First-principles data

crystal & functional & work per unit area to separate the interface into two free surfaces [J/m^2] & minimum distance across the interface d$_{min}$ [Å] & interface dipole barrier [eV] \\
\hline
film of monoclinic Te$_2$O$_5$ (001) on monoclinic Nb$_2$O$_5$ (100) & r²SCAN+rVV10 & 1.12 & 2.04 & -0.17 \\
film of tetragonal SnO$_2$ (100) on hexagonal AlN (10-10) & r²SCAN+rVV10 & 2.76 & 1.82 & 2.12 \\